Simulation summary

With HSEsol, we obtain for the (110) CsTiSeS2 surface (P-1, no. 2) (film thickness 10.3 Å) a calculated band gap of 1.06 eV.